First-principles data

| Formula | Symmetry | System | Functional | Remark | Result |
|---|---|---|---|---|---|
| monoclinic ordered Ga0.125Al0.875N | Cm, No. 8 | molybdenum replacing aluminum, ordered-alloy cell, site 4b, N coordination number 4, mean interatomic distance to these N atoms 1.89 Å | HSE | - | zero-phonon line for electron capture in charge state +2 3.64 eV; reorganization energy for electron capture by the q = +2 defect 0.71 eV; mean phonon energy E_ph for capture of an electron by the +2 charge state 95 meV; HR factor S, lower limit (e⁻ capture, charge state +2) 7.5; classical electron capture barrier ΔE_b (initial charge +2) 3.02 eV; E_em (radiative e⁻ capture, initial charge +2) 2.93 eV |
| elementary step Ir(C2H5)(CO)3* → Ir(CO)3* + C2H5* on IrAl(110) with mixed Al/Ir termination | - | - | rev-vdW-DF2 | this method missed its lab check | barrier height from the adsorbed reactant to the transition state 1.15 eV |